* Ge2HfNi2(100) (I4/mmm, No. 139), 5.7 Å film: HISS (remark: doubtful) DOS near EF (about ±0.2 eV) 0.427 states/eV per atom
* trirutile-type NiO6Ta2(100), 7.1 Å film: r2SCAN+rVV10 EA 5.6 eV
* CoS2Cl2 (C2/m), (001) surface, 7.0 Å film: MACE-MPA-0 (machine-learned potential) surface energy per unit area 0.2 J m-2
* Mn3Sn (P63/mmc, No. 194), yttrium substitutional on tin (Y_Sn), 1 in 6: PBEsol DOS near EF (about ±0.4 eV) 1.174 states/eV per atom, spin polarization ratio near the Fermi energy 30.81 %, cell spin magnetic moment 30.01 Bohr magnetons, maximum local spin moment 1.885 Bohr magnetons